Calculated properties

Calculations on a free-standing HfO2 slab (parent phase: antipolar orthorhombic Pbca, orientation: (010), cation layers: 6) (indexed with a = 10.0 Å, b = 5.2 Å, c = 5.0 Å, clean slab biaxially strained by +1.5%) with one-shot HSE06 on r2SCAN+rVV10 orbitals and geometries (remark: this method missed its lab check; the k-mesh can miss a band edge) yield an ionization energy (IE) from the bulk VBM to the mean vacuum level of the two faces of 9.32 eV.
With GGA-PBEsol, we obtain for epitaxial Pd strained to the in-plane lattice of Mg(0001) (remark: the same calculation in r2SCAN+rVV10 missed its lab check on wetting) an energy per atom to add ML 1, referenced to strain-free bulk metal (negative if wetting) of -0.03 eV, a layer-resolved formation energy per atom, ML 2, relative to unstrained bulk metal of 0.67 eV, a layer-resolved formation energy per atom, ML 3, relative to unstrained bulk metal of 0.31 eV, a γ(1 ML/substrate) − γ(bare substrate), with μ_metal = E_bulk of -0.05 J m⁻², an E_b per atom at 1 ML vs. free atoms (positive = bound) of 4.47 eV and a subsurface burial energy of the first monolayer, per atom (negative if burial is favored) of -0.94 eV.
Calculations on a nearest-neighbor V_{Zr}–V_{O} pair in zircon (ZrSiO4) (most stable configuration of each charge state) with HSE06 (remark: not checked against measurements) yield a relaxation volume in charge state -2 with the Fermi level at the valence band maximum of 9.9 Å³, a defect relaxation volume in charge state -2 at E_F = E_CBM of 1.1 Å³, a change in formation energy per unit tensile biaxial strain in the (001) plane for charge state -2 with the Fermi level at the valence band maximum of -96 meV/%, a lowest slope of formation energy vs. tensile strain among defect orientations, uniaxial stress along [100], charge -2, Fermi level at the valence band maximum of -81 meV/% and a strain coefficient of the formation energy (tension positive) for uniaxial loading along [100] with free lateral relaxation, most positive over orientations, charge -2, Fermi level at E_V of -11 meV/%.
Calculations on an O atom (bonded to 2 In and 1 Ga; 3.57 Å from the defect) at interstitial H (charge -1; as H on metal; nearest metals In at 1.7 Å, In at 3.1 Å, In at 3.3 Å, Ga at 3.6 Å and Zn at 3.7 Å) in amorphous multicomponent oxide with In, Ga and Zn cations in a mole ratio of 3:1:2 with r²SCAN (remark: not checked against measurements; a learned potential made the glass; usually not the lowest form at this charge; without the cell's charged background, about 0.2 eV higher per unit of positive charge; with the core hole its sign may differ) yield an O 1s binding energy shift in the initial-state approximation, relative to the O mean in the pristine film of -0.16 eV and an initial-state O 1s core-level binding energy shift relative to the same atom in the defect-free structure of -0.01 eV.
Calculations on the aqueous equilibrium [Au(H2O)2]⁺ + C3H2O4²⁻ ⇌ [Au(C3H3O4)(OH)]⁻ + H2O (ligand, in any protonation state: malonate) with r2SCAN-D4/SMD//B3LYP-D4 with 12 explicit outer waters (remark: the same calculation in ωB97M-V/SMD missed its lab check; the method's mean absolute error on like measurements is 1.9 log units) yield a decadic logarithm of the complexation constant at 25 °C of 1.5.
With r2SCAN molecular dynamics, we obtain for a recoiling O atom in SiO2 (α-quartz structure, bonded to 2 Si, 180-atom cell at 0 K, kicked along [-0.02 0.02 0.01 -1], 43° from pointing at a bonded neighbour, on a line that passes 1.1 Å from the Si atom 1.2 Å ahead) (remark: this method missed its lab check in oxides) a minimum recoil energy to leave any persistent lattice defect of 21.6 eV and a minimum recoil energy to create a vacancy–interstitial pair of either the recoiling atom or another atom of 21.6 eV.
Calculations on the dissociation step SiBr3CH3(a) → SiBr3(a) + CH3(a) on the Si-terminated (10-11) slab of hexagonal MoSi2 with optB88-vdW//rev-vdW-DF2 (remark: not checked against measurements; the surface itself rearranges) yield a reaction energy for separately adsorbed reactants and products of -0.32 eV.
Calculations on LaCo2B2 (space group I4/mmm) (r2SCAN structure) with r2SCAN + SOC yield an average carrier speed at the Fermi level of 4.36 ×10⁵ m/s.
Calculations on the ionizing electron–SiF(NCO) collision producing SiF + NCO⁺ + 2e in the gas phase with r2SCAN-D4//ωB97X-D3(BJ) (remark: not checked against measurements) yield a 0 K thermochemical threshold energy of 16.57 eV.
With RPBE//rev-vdW-DF2, we obtain for the reaction CH2* → CH* + H* on Ir(111) precovered with 5.8 I per nm² (1.03 nm² cell) (remark: the saddle is mainly another motion than the bond's breaking; the clean surface's value is doubtful) a coverage-induced shift of the transition-state energy from its clean-surface value, both relative to the gas phase of 0.57 eV.
With CCSD(T)//ωB97X-D3(BJ), we obtain for the gas-phase dissociative ionization e⁻ + GeH2(NMe2) → GeH2⁺ (as loosely held pieces) + NMe2 + 2 e⁻ (remark: not checked against measurements) a 0 K thermochemical threshold energy of 11.02 eV.
With r2SCAN+rVV10 with HSE06 band edges, we obtain for a Fe_{i} center in cubic AlSb (under the most favourable growth conditions for the dopant, Δμ_Fe = -0.1 eV relative to the elemental phase) (remark: a lower state may be missing; not checked against measurements) a defect formation energy at the valence band maximum (q = +1) of 1.35 eV, a defect formation energy at the valence band maximum (q = 0) of 2.29 eV, a defect formation energy at the valence band maximum (q = -1) of 3.92 eV, a defect formation energy at the valence band maximum (q = -2) of 6.29 eV, a defect formation energy at the valence band maximum (q = -3) of 8.29 eV and a formation energy (E_F = E_g/2) of 2.23 eV.